First-principles data

| formula | space group | system | functional | remark | result |
|---|---|---|---|---|---|
| Cl impurity at the coincidence interface of (111)-oriented Ir and (0001)-oriented Ti | - | A = 1.02 nm² per solute, coincidence lattice of 16:13 surface meshes, azimuthal rotation 13.9°, Ti strained by 2.7% and 2.7% | r2SCAN | not checked against measurements; an idealized interface, with no sites tried inside the Ti; the interface's composition is only metastable; a lower structure may exist; a lower, rearranged form isn't counted; the conductor would break within itself first | energy of segregation to the free titanium fracture surface from substitutional solution in bulk iridium (negative when exothermic) -8.34 eV |
| gaseous GaH3(PMe3) | - | name: trihydrido(trimethylphosphine)gallium | CCSD(T)//ωB97X-D3(BJ) | not checked against measurements; the ion is at best metastable; a dipole-bound anion wouldn't show in this basis | AEA to a weakly bound anionic complex of fragments -0.41 eV |
| Si-I | - | B-Cu pair (B_Si–Cuᵢ), charge 0, atom: Cu with 1 B at 2.10 Å and 9 Si at 2.47 to 2.90 Å, part of the defect | HSE06 ΔSCF on r2SCAN geometries | such values missed their lab check, which had only other elements; one k-point can split like atoms by about 0.3 eV | Cu 2p BE shift referenced to the Cu_i defect with charge +1 -0.36 eV |
| splitting of chemisorbed CH₃CH₂CH₃ into adsorbed CH₃CH₂CH₂ and a hydrogen adatom on Al-terminated θ-CuAl₂(001) | - | - | rev-vdW-DF2 | - | C-H bond length in the transition state (breaking bond) 1.50 angstrom; ν_imag of the transition state (magnitude, slab frozen) 1335 cm^-1; Q_ads^TS (Bader, net) -0.86 e; ΔZPE‡ (forward) -0.16 eV |
| gas-phase reaction YCl2(NEt2) → YCl2 + NEt2 | - | - | ωB97M(2)//PBE0-D3(BJ) | not checked against measurements | ΔH_diss(298 K) of the bond 368.2 kJ/mol |
| lone Nb atom on a substrate-free pristine 1H-MoS₂ single layer | - | - | r2SCAN+rVV10 | not checked against measurements; a trap on the path costs more to leave; assumes that the spin changes freely | cross-layer diffusion barrier starting at the landing site 2.19 eV |
| clean Si(001)-2×1 | - | reaction GeH4(g) → GeH3* + H* (dissociative adsorption; GeH3 goes to the Ga atom and H to the Si atom) at the two atoms of one dimer (bare Si and bare Ga), 2.36 nm² cell | RPBE//r2SCAN+rVV10 | r2SCAN+rVV10 missed its lab check on barriers | E_a from the adsorbed state 0.48 eV; apparent activation energy (TS relative to the separated reactants) 0.53 eV; E_a,rev 1.64 eV; energetic span δE, max(E_j − E_i) with state j after state i 0.53 eV |
| appearance of H⁺ from gaseous GeH₂Cl₂ under electron impact (co-products: GeHCl₂ + 2 e⁻) | - | - | B2GP-PLYP-D3(BJ)//ωB97X-D3(BJ) | not checked against measurements | thermodynamic threshold energy at 0 K 16.93 eV |
| Al₃Sc | Pm-3m | Al randomly substituted for Sc, 12.0 defects per 100 lattice sites, i.e. 48% of the Sc sublattice | PBEsol | - | density of states at the Fermi level 0.42 states/(eV atom) |
| monoclinic HfO₂ | P2₁/c | O-site Se, O site in a shell of 3 Hf, mean radius 2.08 Å, charge states +1 and 0 with net moments of 1 μB and 0 μB respectively | r2SCAN | it has rearranged away from the named sites; one charge is never the lowest (negative U); the host also self-traps holes; such energies were too low in their lab check | vertical optical emission energy, defect to valence band, charge 0 before capture 0.41 eV; vertical excitation energy from the VBM to the defect level, initial charge state +1 2.40 eV |
| gas-phase dissociation Hf(SH)3⁻ (rearranged) → Hf(SH)2⁻ + SH | - | - | ωB97M-V//ωB97X-D3(BJ) | not checked against measurements | E_diss at 0 K 6.20 eV |
| gas-phase reaction SiCl(CH3)3 + SiH(OSiH3)3 → Si(CH3)3(Si(OSiH3)3) + HCl | - | second reactant: a molecular model of a hydride; surface modeled: silica | r2SCAN-D4//ωB97X-D3(BJ) | not checked against measurements | enthalpic barrier at 298 K from infinitely separated reactants along the singlet reaction path 206.6 kJ/mol |
| methylated a-SiO₂ (SiOCH model) with 2.8 Si-CH₃ and 1.4 OH per nm² | - | reaction Ru(PhEt)(Et-chd) → Ru(PhEt)* + Et-chd (Ru(PhEt)(Et-chd) = (1-ethyl-1,4-cyclohexadiene)(ethylbenzene)ruthenium), supercell area 1.45 nm², p_gas = 10 Pa | transition-state theory on r2SCAN+rVV10 | this method missed its lab check on sticking probabilities; a lower path may exist; an upper limit; from a constrained structure, not a true saddle; one patch of a glass that a learned potential made; other bonds change too; the final products' energy is unknown; the product isn't quite the equation's; the slab may have a lower form; with estimated vibrations | log10 of the net rate per site in s⁻¹ at 150 °C, for this reaction in the absence of competing ones -14.7; log10 of the net rate per site in s⁻¹ at 250 °C, for this reaction in the absence of competing ones -12.4; log10 of the net rate per site in s⁻¹ at 350 °C, for this reaction in the absence of competing ones -10.8; log10 of the net rate per site in s⁻¹ at 450 °C, for this reaction in the absence of competing ones -9.7 |
| fluorinated β-Ga2O3(010), with 11.6 F per nm² | - | reaction Ga(OH)2* + F* + H2O(g) → Ga(OH)3* + HF(g) at a top Ga atom (originally bonded to 3 F and 2 O), 1.37 nm² cell | RPBE//r2SCAN+rVV10 | not checked against measurements; a state may be metastable; the surface is metastable, as it has a lower form | ligand uptake energy (negative = exothermic) 0.26 eV |
| RuAl | Pm-3m | Al-site Co | optB86b-vdW on r2SCAN geometries | not checked against measurements | heat of solution of cobalt (references: bulk Co and bulk Al) 2.00 eV |
| MeSH adsorbed on bare β-Mo2N(001) | - | coverage 0.69 per nm², reacted: split into CH3S (on Mo) and H (on Mo), 1 S-H bond opened | RPBE | the same calculation in r2SCAN+rVV10 missed its lab check; the surface is metastable, as it has a lower form; other products may be lower | reactive adsorption energy from the gas (negative if exothermic) -1.80 eV |
| polar orthorhombic Hf₀.₅Zr₀.₅O₂ (space group 29) with cation-site Ga at 12.5% and compensating O vacancies on 3.12% of the O sublattice | - | cell and ions relaxed to zero stress, single Hf₁₄Zr₁₄Ga₄O₆₂ SQS cell, single-domain state, 1 along the long axis, 3 along P measured from the fluorite phase | LDA | not checked against measurements | piezoelectric strain coefficient d33 -2.7 pm/V; piezoelectric strain coefficient d31 -0.5 pm/V; piezoelectric strain coefficient d32 -3.9 pm/V; piezoelectric strain coefficient d15 -1.0 pm/V; piezoelectric strain coefficient d24 11.6 pm/V; film piezoelectric modulus d33,f under substrate clamping, along c -4.24 pm/V |
| pseudomorphic Ni on W(100) | - | - | r2SCAN+rVV10 | this method missed its lab check on wetting; the slab's magnetism may be an artefact | incremental formation energy per atom of layer 1 vs. unstrained bulk metal (negative values indicate wetting) -0.77 eV; incremental formation energy per atom of layer 2 vs. unstrained bulk metal -0.09 eV; incremental formation energy per atom of layer 3 vs. unstrained bulk metal 0.38 eV; change in surface energy on adding the first monolayer, relative to the bulk metal -1.23 J/m²; monolayer binding energy per adatom, relative to atoms in vacuum, for the first ML (> 0 if bound) 5.62 eV; energy cost per atom of placing the first monolayer in the second layer, with the substrate's top layer above it 1.17 eV |
| clean (110) facet of W | - | reaction MoOF4 → MoOF3* + F*, lateral cell area: 1.13 nm² | rev-vdW-DF2//r2SCAN+rVV10 | not checked against measurements; other bonds change too | reaction energy from the separated reactants to the adsorbed products -4.23 eV |
| MeOH adsorbed on bare AlN(10-10) | - | coverage 1.08 per nm², reacted: split into CH3O (on Al) and H (on N), 1 O-H bond opened | HSE06-D3//r2SCAN+rVV10 | not checked against measurements; other products may be lower | reactive adsorption energy from the gas (negative if exothermic) -3.12 eV |
| MoSi₂ | I4/mmm | vacancy-mediated migration of Pt, replacing silicon, with a silicon-site vacancy as its partner | optB86b-vdW on r2SCAN geometries | the same calculation in r2SCAN missed its lab check; may not be converged with the cell's size; an upper bound | extrinsic diffusion activation energy (fixed vacancy concentration) 0.56 eV |
| gas-phase ion-pair formation e⁻ + CH3CO → CH2=C=O⁺ + H⁻ + e⁻ | - | parent molecule: acetyl radical | B2GP-PLYP-D3(BJ)//ωB97X-D3(BJ) | not checked against measurements | thermodynamic threshold energy at 0 K 10.75 eV |
| electron-attachment-induced OH loss from gas-phase SiCl₃(OH) giving SiCl₃⁻ | - | - | CCSD(T)//ωB97X-D3(BJ) | not checked against measurements | thermodynamic threshold energy at 0 K 2.67 eV |
| dissociative electron attachment to gas-phase NbH yielding H⁻ and Nb | - | - | PBE0-D3(BJ)//ωB97X-D3(BJ) | not checked against measurements | thermodynamic threshold energy at 0 K 1.96 eV |